CdIn3GeN5 (C2221) / HSE06 / computed band-gap energy 0.88 eV
CoRuAlSi (P21) / r2SCAN / computed band-gap energy 0.00 eV
monoclinic NiFe$_{2}$AsTe$_{2}$ (P2$_{1}$/m) / r2SCAN / computed band-gap energy 0.00 eV
tetragonal SmRh$_{2}$Ge$_{2}$ (I4/mmm) / r2SCAN (remark: 4f levels left out) / computed band-gap energy 0.00 eV
orthorhombic TlAgCd$_{2}$Se$_{4}$ (Pmn2$_{1}$) / HSE06 / computed band-gap energy 0.74 eV
rhombohedral Ga$_{6}$Al$_{7}$Sb$_{13}$ (R3) / HSE06 / computed band-gap energy 1.46 eV
rhombohedral KScHf$_{3}$N$_{5}$ (R3m) / r2SCAN / computed band-gap energy 0.00 eV
rhombohedral LaLuO$_{3}$ (R3c) / HSE06 / computed band-gap energy 5.80 eV [experiment: LaLuO3 (perovskite, Pnma): optical gap 5.6 eV]
monoclinic Zr$_{24}$Sn$_{7}$RuO$_{64}$ (Cm) / HSE06 / computed band-gap energy 3.44 eV
Y2SiBr2 (P-3m1) / HSE06 / computed band-gap energy 0.39 eV
ZrSnO3 (R-3) / r2SCAN / computed band-gap energy 2.58 eV
La3SbO7 (Cmcm) / HSE06 / computed band-gap energy 4.71 eV
trigonal CuBe$_{2}$AlO$_{4}$ (P-3m1) / DD-r2SCANH with spin-orbit coupling / computed band-gap energy 4.48 eV
monoclinic Li$_{4}$BaSrCaSi$_{2}$N$_{6}$ (C2) / HSE06 / computed band-gap energy 3.16 eV
triclinic K$_{4}$MgS$_{3}$ (P-1) / HSE06 / computed band-gap energy 3.66 eV
Mg3TeO6 (R-3) / HSE06 / computed band-gap energy 5.18 eV